First-principles data

We ran r²SCAN+U on Mg₂FeMoO₆ (space group R3) and found that its ΔEf is -2.29 eV/atom.